Compound	Space group	Case	Method	Remark	G_ball/W [G₀/nm]	Sharvin conductance per unit area [×10¹⁵ S/m²]	Specific ballistic conductance (G/A) divided by its bulk value	σ/σ_bulk in the constant relaxation time approximation with τ = τ_bulk
Ir	Fm-3m	free-standing 1.78 nm thick (111) film, 8 atomic layers, 300 K, current along [1-21]	PBEsol + non-self-consistent spin-orbit coupling on rescaled r2SCAN geometries	not checked against measurements	36.3	1.59	0.828	0.667